Formula & Space group & Theory & Volume per atom [Å3/atom] \\
\hline
tungsten digermanide & I4/mmm & r2SCAN meta-GGA & 15 \\